{"compound": "Hf4N3", "space_group": "R3m", "method": "PBE", "density of states within about 0.2 eV of the Fermi level [states/eV per atom]": 0.624}
{"compound": "NiAg", "space_group": "R3̄m, rhombohedral", "system": "(101̄0) surface, 3.9 Å thick film", "method": "PBEsol", "remark": "doubtful", "density of states within about 0.2 eV of the Fermi level [states/eV per atom]": 1.513}